Simulation summary

Crystal, Case, Method, Remark, Result
otherwise H-covered Si(110), "band of the rock of CH3 bonded to Si (mixed with the wag of SiH2 bonded to C and Si; the higher in wavenumber of 2 such; 2 modes per cell) at the reacting site after the step SiH3CH3(g) → SiH2CH3* + H* (at two bonded surface atoms (bare Si and bare Si)), 1.3 nm² cell", PBEsol, "not checked against measurements; the product may have lower forms; rough, from few k-points", "infrared intensity (per cell, summed over both in-plane directions) 150 km/mol"
a-SiO2 with 4.1 surface OH sites per nm², "band of the skeletal bend at CH bonded to two C (the 2nd highest in wavenumber of 3 such; one mode per cell) at the reacting site after the step O-H* + SiPh(OMe)3 → O-SiPh(OMe)2* + MeOH, 1.5 nm² supercell", PBEsol, "not checked against measurements; one small patch, and a learned potential made the glass; the product may have lower forms; rough, from few k-points", "infrared intensity (per cell, summed over both in-plane directions) 0.5 km/mol"
β-Si3N4(10-10) with 4.5 NH2 and 4.5 NH per nm², "band of the N-H stretch of NH bonded to two Si (6 modes per cell), 1.3 nm² cell", rev-vdW-DF2, not checked against measurements, "infrared intensity (per cell, field normal to the surface) 19 km/mol"